Computed values

Compound	Space group	Case	Theory	Remark	Result	experiment
Pb2ZrSnO6	Amm2, No. 38	at 6 GPa	r2SCAN	-	theoretical E_gap 3.2 eV	-
InS	-	sheet	WC	-	lowest Γ-point phonon frequency excluding acoustic modes (imaginary reported as negative) 39.84 cm^-1	-
BiNbAs2Cl2	P-6m2, No. 187	-	PBE+D3(BJ)	-	ΔE_f -0.2 eV atom⁻¹	-
WTiO4	Cmmm, No. 65	-	PET-OMat-S (machine-learned potential)	doubtful: it relaxed to a cell whose proportions differ from the given one's by over 8%	volume per atom 12 Å^3/atom	-
rhombohedral potassium niobate	R3m, No. 160	-	PBEsol	-	compression modulus 128 GPa	KNbO3 (perovskite, Amm2): bulk modulus = 138 GPa
Fe2CoNiB4	Pm, No. 6	-	PBEsol	-	magnetization M 0.1 μB per atom	-
TiTaRu2	P4/mmm	-	PBEsol	-	average DOS within approximately ±0.2 eV of the Fermi level 0.774 states/eV per atom; mean carrier speed at the Fermi energy 3.463 10⁵ m/s; modulus of rigidity (Hill average) 85.97 GPa; VRH Young's modulus 231.5 GPa; stiffness matrix element C11 378.9 GPa; stiffness matrix element C12 154.0 GPa	-
Au3AgIn	P3m1, No. 156	-2% biaxial strain in the (0001) plane	LDA	-	cell parameter a 4.386 angstrom; c-axis lattice parameter 5.712 angstrom; crystal density 14.20 g/cc; ⟨d_NN⟩ 2.705 angstrom; minimum distance from Au to its nearest neighbors 2.676 angstrom; largest Au–ligand distance in the first coordination shell 3.175 angstrom	-
ordered Mg0.5Zn0.5O	P3m1, No. 156	+2% biaxial strain in the (10-10) plane, other dimensions held	GLLB-SC	doubtful	orientationally averaged effective hole mass (harmonic average) 1.065 m0	-
ordered Ga4Sn0.5Ge0.5O8	P-1, No. 2	-3% biaxial strain in the (010) plane, other dimensions held	r2SCAN	-	half-trace of the in-plane stress tensor (compression negative) -15.32 GPa	-
Cd2AsCl	R3m	-	PET-OMat-S (machine-learned potential)	-	volume per atom 31 Å^3/atom	-
MgZn2O3	Cc, No. 9	-	MACE-MPA-0 (machine-learned potential)	-	ΔE relative to the Imm2 configuration -0.771 meV atom⁻¹	-
PtNi3Al4	P4/mmm, No. 123	+2.4% biaxial strain in the (001) plane	PBEsol	-	electronic density of states at the Fermi level N(E_F) 0.396 states/eV per atom	-
MnCoNi2	Pmmm	-0.5% uniaxial strain along [001]	PBEsol	-	largest Co–ligand distance in the first coordination shell 2.461 angstrom; average strain perpendicular to the loading direction 0.124 %	-
Ta5V5N12	P321	-	r²SCAN+rVV10	-	average DOS within approximately ±0.4 eV of the Fermi level 0.276 states/eV per atom; spin polarisation of the electronic states near the Fermi level 72.09 %; maximum site-projected spin moment 1.050 Bohr magnetons	-
Tl2CS	R-3m, No. 166	-	PBEsol	-	electronic density of states at the Fermi level N(E_F) 0.559 states/eV per atom; mean carrier speed at the Fermi energy 6.328 10⁵ m/s	-